{"compound": "a-InGaZnO4 (cooling rate 270 K/ps)", "system": "O atom (bonded to 1 In, 1 Ga and 1 Zn; 3.85 Å from the defect) at an O vacancy holding one H (charge -1; as H on metal; the missing O was bonded to 1 In and 2 Ga; nearest metals Ga at 1.7 Å, Ga at 1.8 Å, In at 2.5 Å, Ga at 3.4 Å and Zn at 3.4 Å)", "method": "DFT (r2SCAN)", "remark": "such values missed their lab check; a learned potential made the glass; metals trap two of the electrons, and in HSE06 such forms are almost never as stable as charge +1; includes a lasting rearrangement of the glass", "¹⁷O quadrupole coupling constant (C_Q) [MHz]": 5.25, "quadrupolar asymmetry parameter ηQ": 0.73}